According to PBEsol, a neutral Ga vacancy defect (site 2 of 3) in Ba2 Ga4 Ge3 Zn1 (P-4m2, #115) (relative to the pure elements, supercell of 30 atoms) has a formation energy of 0.4 eV. At the PET-MAD-S 1.6 (machine-learned potential) level, a neutral Pd-on-Nb antisite (8-fold site) in Nb4 Pd1 Ta5 (P4/mmm, #123) (relative to the pure elements, supercell of 40 atoms) shows a formation energy of -0.5 eV. At the r2SCAN+rVV10 level, a neutral Se vacancy defect (3-fold site) in Cr4 Ge1 Se8 (F-43m, #216) (relative to the pure elements, supercell of 26 atoms) (remark: doubtful: it includes the strain energy of another functional's geometry) shows a formation energy of 2.2 eV. According to r2SCAN+rVV10, a neutral interstitial H atom in Au14 Mg1 Mn1 (P4/mmm, #123) (relative to the pure elements, supercell of 32 atoms) (remark: doubtful: it includes the strain energy of another functional's geometry) has a formation energy of 1.0 eV. At the rev-vdW-DF2 level, a neutral Ru vacancy in RuO2 (P42/mnm) (24-atom cell, O-rich) (remark: doubtful: it includes the strain energy of another functional's geometry) shows a formation energy of -0.6 eV. According to HSE06, a neutral Pt-on-Sc antisite in Cu1 Pt3 Sc2 Si4 (P-4m2, #115) (relative to the pure elements, supercell of 40 atoms) (remark: doubtful: it includes the strain energy of another functional's geometry) has a formation energy of 2.4 eV. According to MACE-MPA-0 (machine-learned potential), a neutral interstitial H atom in Si3 Sn2 (Cm, #8) (Si-rich case, periodic cell with 30 atoms) has a formation energy of 0.6 eV. At the HSE06 level, a neutral Sb vacancy in LiBaSb (P63/mmc) (24-atom cell, from the pure elements) (remark: doubtful: it includes the strain energy of another functional's geometry) shows a formation energy of 4.3 eV. According to PBEsol+D3(BJ), a neutral K vacancy defect in Cs1 K1 S1 (P4/nmm, #129) (relative to the pure elements, supercell of 24 atoms) (remark: doubtful: it includes the strain energy of another functional's geometry) has a formation energy of 2.9 eV. At the optB88-vdW level, a neutral Pt vacancy defect in Pt1 Si4 Ti1 Zr2 (Pm, #6) (relative to the pure elements, supercell of 32 atoms) (remark: doubtful: it includes the strain energy of another functional's geometry) shows a formation energy of 1.4 eV. At the PET-OMat-S (machine-learned potential) level, a neutral Ag interstitial in Ag9In4 (P-43m) (52-atom cell, Ag-rich) shows a formation energy of 0.7 eV. According to PBEsol, a neutral Mg-on-Cd antisite (site 1 of 3) in Cd5 Mg1 Te6 (P2, #3) (relative to the pure elements, supercell of 24 atoms) has a formation energy of -0.9 eV. At the SevenNet-l3i5 (machine-learned potential) level, a neutral Mg-on-Zn antisite (site 5 of 6) in Mg1 O7 Zn6 (R3m, #160) (relative to the pure elements, supercell of 42 atoms) shows a formation energy of -2.4 eV. At the r2SCAN level, a neutral interstitial H atom in S1 Se2 Zn3 (P3m1, #156) (relative to the pure elements, supercell of 36 atoms) shows a formation energy of 2.4 eV. According to r2SCAN+rVV10, a neutral Se vacancy (site 3 of 4) in PbCd5Se6 (R3) (24-atom cell, from the pure elements) has a formation energy of 2.7 eV. At the MACE-MPA-0 (machine-learned potential) level, a neutral Pd vacancy defect (next to 3 As, 8 Pd and 2 Pt) in As2 Pd8 Pt1 (P-1, #2) (relative to the pure elements, supercell of 33 atoms) shows a formation energy of 0.8 eV. At the SevenNet-0 (machine-learned potential) level, a neutral Fe-on-Rh antisite (site 2 of 5) in Cr1 Fe1 Rh14 (P4/mmm, #123) (relative to the pure elements, supercell of 32 atoms) shows a formation energy of -0.5 eV. According to SCAN+rVV10, a neutral interstitial Al atom in Hf1 Pd1 Si1 (Pnma, #62) (relative to the pure elements, supercell of 24 atoms) (remark: doubtful: it includes the strain energy of another functional's geometry) has a formation energy of 4.5 eV. At the r2SCAN level, a neutral Mg vacancy in MgPd2Zn (P4/mmm) (32-atom cell, from the pure elements) shows a formation energy of 2.1 eV. At the HSE06 level, a neutral Ti vacancy in TiNb2Ga4 (I4/mmm) (28-atom cell, from the pure elements) (remark: doubtful: it includes the strain energy of another functional's geometry) shows a formation energy of 2.2 eV. According to r2SCAN, a neutral interstitial O atom in Si6 Ti9 V1 (P312, #149) (relative to the pure elements, supercell of 32 atoms) has a formation energy of -5.7 eV. According to PBEsol, a neutral B vacancy defect in B2 Fe2 N3 Y3 (I4/mmm, #139) (relative to the pure elements, supercell of 50 atoms) has a formation energy of 3.2 eV. At the HSE06 level, a neutral Mg vacancy defect in Mg3 Y1 (Pm-3m, #221) (Y-rich case, periodic cell with 32 atoms) (remark: doubtful: it includes the strain energy of another functional's geometry) shows a formation energy of 1.2 eV. At the PBEsol level, a neutral Sn vacancy defect (site 1 of 6) in Ge2 Sn3 (Cm, #8) (Ge-rich case, periodic cell with 30 atoms) shows a formation energy of 1.5 eV.